First-principles data

## otherwise Cl-covered Ge(001)-2×1, reaction I* + H* → HI(g) (recombinative desorption) at the two atoms of one dimer (Ge-I and Ge-H), 2.56 nm² cell
HSE06-D3(BJ)//r2SCAN+rVV10 with a ωB97M-V cluster correction results
remark: r2SCAN+rVV10 missed its lab check on barriers; the saddle covers only part of the step
activation barrier: 1.69 eV
reverse barrier from the adsorbed products: 0.32 eV
overall activation energy, largest rise from any state to a later one, with desorption included: 2.35 eV

## transition state for gas-phase ligand exchange between SiH$_{2}$F$_{2}$ and AlH$_{3}$ to give SiH$_{3}$F and AlH$_{2}$F, singlet path
ωB97X-D3(BJ) results
magnitude of the imaginary wavenumber: 232 cm⁻¹
Si–Al bond length (additional bond between the reactants): 2.75 angstrom
Mayer bond order of the additional Si–Al bond between the two reactants: 0.21
Hirshfeld charge of the first reactant fragment: -0.07 e

## alpha-quartz SiO$_{2}$ [P3$_{2}$21, no. 154], Re$_\text{Si}$ center, charge 0, spin 1/2, about C2 symmetry, nucleus: Re with 4 O at 1.86 to 1.89 Å, part of the defect and with the most spin
HSE06 results
remark: transition-metal guests' couplings missed their lab check; the orbital term is left out, and may be large
anisotropic ¹⁸⁷Re hyperfine constant b (A∥ = a + 2b): -226 MHz

## non-crystalline In-Zn oxide of metal composition In:Zn = 1:1, Zn atom (bonded to 4 O; 2.67 Å from the defect) at interstitial H (charge -1; as H on metal; nearest metals Zn at 1.6 Å, In at 2.0 Å, Zn at 2.4 Å, Zn at 2.7 Å and Zn at 3.1 Å)
r2SCAN results
remark: such values missed their lab check; a learned potential made the glass; usually not the lowest form at this charge; includes a lasting rearrangement of the glass
C_Q(⁶⁷Zn): 18.7 MHz
asymmetry parameter of the nuclear quadrupole interaction: 0.69